Simulation summary

We ran DFT-r2SCAN on DyLuNi3P3O (P4/nmm) and found that its modulus of rigidity is 61 GPa and its Young's modulus is 158 GPa.

When MnPt3O4 (Pm-3n) is calculated with r2SCAN+U, the modulus of rigidity is 39 GPa and the Young's modulus is 111 GPa.

When (H3O)Mn7FeO16 (P1) is calculated with r2SCAN+U, the modulus of rigidity is 52 GPa and the Young's modulus is 140 GPa.

When KSrBiTeO6 (Pc) is calculated with DFT-r2SCAN, the modulus of rigidity is 54.7 GPa and the Young's modulus is 143 GPa.

When Mn4B4H (Pmm2) is calculated with DFT-r2SCAN, the modulus of rigidity is 168 GPa and the Young's modulus is 402 GPa.

When ScFeCo4Ga2 (I41/amd) is calculated with DFT-PBEsol, the modulus of rigidity is 74 GPa and the Young's modulus is 196 GPa.

When ThSn2O6 (Pca21) is calculated with DFT-r2SCAN, the modulus of rigidity is 86 GPa and the Young's modulus is 223 GPa.

We ran r2SCAN+rVV10 on SnPo (P63/mmc) and found that its modulus of rigidity is 19 GPa and its Young's modulus is 50 GPa.